Computed values

Compound, Space group, System, Method, IP [eV]
tetragonal K3OBr, P4/mbm, "(1 0 1)-oriented surface, 10.6 Å slab", HSE06, 2.26
orthorhombic Cd2ZnSe3, Imm2, "(0 1 0)-oriented surface, 18.9 Å slab", TASK, 5.89
InAl2NAs2, P3m1, "(11-20) surface, 7.7 Å film", HSE06, 5.77
chalcopyrite ZnGeN2, -, "(1 1 0)-oriented surface, 8.0 Å slab", SOGGA, 5.66
Bi2Ti2O7, C2/m, "(110) surface, 11.2 Å film", r2SCAN, 6.34
rhombohedral RaGa2Br6, R3, "free-standing 2D crystal, 1-layer-thick film", rev-vdW-DF2, 6.87
orthorhombic NiV2O6, Amm2, "(0 1 0)-oriented surface, 5.3 Å slab", r2SCAN, 7.84
monoclinic SrMg2I6, C2/m, "free-standing 2D crystal, 2-layer slab", mTASK, 7.03